First-principles data

With optB86b-vdW on r2SCAN geometries, we obtain for interstitial palladium (Pd_i) diffusion in NiSi (Pnma) (axes b < a < c) (remark: not checked against measurements) an energy barrier for migration parallel to [010] of 2.49 eV, an in-plane migration barrier, (100) plane of 2.59 eV, a 3D migration barrier of 2.67 eV, a solution energy at the highest saddle point, relative to bulk Pd of 3.23 eV, an energy of the true interstitial relative to the lowest-energy configuration, in which it occupies a host site of 1.57 eV and an activation energy for migration as a true interstitial, with no stop on a host atom's site of 1.51 eV.
Calculations on the Ga vacancy at the Ga core of the 90° Shockley partial in GaAs (F-43m) (Burgers vector 1/6⟨112⟩, line along ⟨110⟩, glide plane (111), core structure: glide set, with the double-period reconstruction, one defect per 16.0 Å of line) with HSE06 on r2SCAN geometries (remark: the same calculation in r2SCAN missed its lab check in Si; includes the potential of a charged line, which depends on the cell) yield an Eb to the dislocation (Eb > 0 attractive), EF at midgap, q_core = +1, q_bulk = -2 of 2.12 eV, a segregation energy to the dislocation for charge state +1, sign chosen so that positive means attraction of 2.63 eV, a segregation energy to the dislocation for charge state -1, sign chosen so that positive means attraction of 1.87 eV and a segregation energy to the dislocation for charge state -3, sign chosen so that positive means attraction of -0.85 eV.
With PBE0-D3(BJ)//ωB97X-D3(BJ), we obtain for the gas-phase dissociative electron attachment e⁻ + TaO2 → TaO + O⁻ (remark: not checked against measurements) a thermodynamic threshold (T = 0 K) of 5.43 eV.
Calculations on the reaction CHNH2* → CNH2* + H* on Si-terminated tetragonal WSi2(112) with harmonic transition-state theory on optB88-vdW//rev-vdW-DF2 (remark: the same calculation in rev-vdW-DF2 missed its lab check on barriers) yield a log10 of the site-normalized backward rate constant in s⁻¹ at unit coverages, 300 °C of 3.4.
Calculations on the reaction CoCl* + H* → Co* + HCl* on Si-terminated CoSi2(111) with rev-vdW-DF2 (remark: this method puts whole depositions too far uphill) yield a reaction energy relative to isolated adsorbed species, without coadsorbate interactions of 1.06 eV.
With RPBE//rev-vdW-DF2, we obtain for the breakup of surface-bound SiH2I into surface-bound SiHI and H fragments on (021)-oriented, Si-terminated C49 TiSi2 (crystal axes chosen so that a < c < b) (remark: not checked against measurements) a reaction energy relative to isolated adsorbed species, without coadsorbate interactions of -0.23 eV.
With ωB97M-V//PBE0-D3(BJ), we obtain for the gas-phase reaction Te(iPr)2 → TeH(iPr) + propene (remark: not checked against measurements) a ΔrH(298 K) of 88.6 kJ/mol, a ΔG_rxn at 298 K and 1 bar of 32 kJ/mol, a ΔG_rxn at 500 K and 1 bar of -8 kJ/mol and a ΔG_rxn at 700 K and 1 bar of -48 kJ/mol.
Calculations on the reaction AlEt3 → C6H14Al* + H* (by C-H scission; AlEt3 = triethylaluminium) on clean Mo(110) surface (1.12 nm² cell, gas at 10 Pa) with transition-state theory on rev-vdW-DF2//r2SCAN+rVV10 (remark: this method missed its lab check on sticking probabilities; a lower path may exist; with estimated vibrations) yield an Arrhenius activation energy of the reaction from the adsorbed state at 250 °C of 0.35 eV, a log10(k/s⁻¹) from the adsorbed state at 250 °C of 9.6, a log10 kr (reverse reaction, kr in s⁻¹) at 250 °C of -0.2 and a log10 of the reaction probability per surface collision at 250 °C of 0.0.
With optB88-vdW//rev-vdW-DF2, we obtain for Al(CH3)2ClF(ads) → Al(CH3)ClF(ads) + CH3(ads) on γ-TiAl(110) with Al termination (remark: the same calculation in rev-vdW-DF2 missed its lab check) an activation energy from the adsorbed reactant of 0.87 eV.
Calculations on NH3 adsorbed on AlN(10-10) with one OH on each top Al and one H on each top N (coverage 1.08 per nm², intact) with ωB97M-V//r2SCAN+rVV10 (remark: not checked against measurements; the surface is metastable, as it has a lower form) yield an Ead (negative values indicate attraction to the surface) of -0.45 eV.
With B2GP-PLYP-D3(BJ)//ωB97X-D3(BJ), we obtain for the gas-phase dissociation Ni(N2) → Ni + N2 (remark: not checked against measurements) a D_0 of 1.47 eV.
With optB86b-vdW on r2SCAN geometries, we obtain for dissolved Mn in Ta2N (P-31m) (rich limits set by the pure elements or spontaneous vacancies, ignoring other compounds) (remark: the same calculation in r2SCAN missed its lab check) an equilibrium activation energy for diffusion by the Ta vacancy mechanism, relative to its most stable site (Ta-rich limit) of 5.40 eV and a Q (V_Ta mechanism, equilibrium, N-rich, from the most stable site) of 3.85 eV.
Calculations on the surface reaction HCN_ads → CN_ads + H_ads on CoSi(100), Co/Si termination with optB88-vdW//rev-vdW-DF2 (remark: the same calculation in rev-vdW-DF2 missed its lab check) yield an activation energy from the adsorbed reactant of 0.67 eV and a transition-state energy referenced to the vapor-phase reactant of -0.53 eV.
With PBE0-D3(BJ) on r2SCAN+rVV10 geometries, we obtain for the reaction P-O + HF → P-F + H-O of one molecule with one P-O bond in BPSG with an atomic ratio B:P:Si = 3:2:14 (modeled as Si28B6P4O75) (at one 1.57 Å bond picked as typical, with the attacked P bonded to 4 O, and the leaving O to 1 P and 1 Si at an angle of 134° to the bond) (remark: the same calculation in r2SCAN+rVV10 missed its lab check on reaction energies; the glass is a bond-switching model) a net reaction energy E_rxn (reference: molecule in vacuum and empty glass matrix, negative values favorable) of -0.14 eV.
Calculations on isopropoxodimethylaluminium adsorbed on non-crystalline HfO2 with 6.7 surface OH groups per square nanometer (1.19 nm² cell) with r2SCAN+rVV10 (remark: includes a rearrangement of the surface; one patch of a glass that a learned potential made) yield a shortest Al–O distance between the molecule and the surface (Al in the molecule, O in the surface) of 1.85 Å, a shortest O–Hf distance between the molecule and the surface (O in the molecule, Hf in the surface) of 2.20 Å, a maximum relative elongation of the molecule's Al–O bonds on adsorption of 7 % and a Bader charge of the adsorbate of 0.08 e.
With ωB97M-V//r2SCAN+rVV10, we obtain for the reaction Mg(acnac)* + Hacnac(g) → Mg(acnac)2* + H* (on O) (acnac = 4-iminopent-2-en-2-olate) at a top Mg atom (originally bonded to 5 O) on adsorbate-free MgO(100) (1.41 nm² cell) (remark: not checked against measurements) an energy change on ligand uptake of -1.37 eV.